Calculated properties

compound	space group	case	functional	remark	result
rutile (TiO2)	-	-	MS2	doubtful: it includes the strain energy of another functional's geometry	structural energy difference relative to the C2/m form 4.98 meV atom⁻¹
orthorhombic PtNiAl2	No. 31	+0.5% isotropic strain within the (100) plane	MACE-MPA-0 (machine-learned potential)	-	cell volume per atom 14.1 A^3/atom
orthorhombic MgAl2O4	No. 74	-	PBE0@PBE	-	computed energy band gap 7.05 eV
monoclinic MgCoF5	No. 15	-	PBE+U	-	ΔH_f -2.88 eV/atom
trigonal TaCrN2	No. 156	-	DFT-PBEsol	-	crystal density 9.492 g/cm^3; mean NN distance 1.910 Å; cell parameter a 3.121 Å; c 5.410 Å; average nearest-neighbor distance at the 4-coordinate Cr site 1.865 Å
tetragonal CdHgTe2	No. 115	under uniaxial strain of +2% in the [100] direction	DFT-PBEsol	-	cell volume per atom 34.6 A^3/atom
monoclinic BiVS4	No. 10	under uniaxial strain of +1.5% in the [010] direction	PBE+D3(BJ)	-	net spin moment 0.03 μB/atom
tetragonal Pb2HfNbO6	No. 123	under uniaxial strain of +1% in the [001] direction	MACE-MPA-0 (machine-learned potential)	-	cell volume per atom 14.2 A^3/atom
orthorhombic CsGeI2Br	No. 25	-	RPBE	doubtful: it includes the strain energy of another functional's geometry	relative energy E_rel (reference: Pmmm ordering) 9.191 meV atom⁻¹
orthorhombic Mg3ZnO4	No. 65	-2% isotropic strain within the (001) plane	HSE06@PBE	-	computed energy band gap 5.50 eV
rhombohedral In4AlP3Sb2	No. 160	-	PET-MAD-S 1.6 (machine-learned potential)	-	ΔH_f -0.27 eV/atom
trigonal PbSi3C3Sn	No. 156	+1.6% isotropic strain within the (0001) plane	rev-vdW-DF2	doubtful: the k-mesh, or the interpolation on it, may be too coarse	density of states within about 0.2 eV of the Fermi energy 0.248 states/eV per atom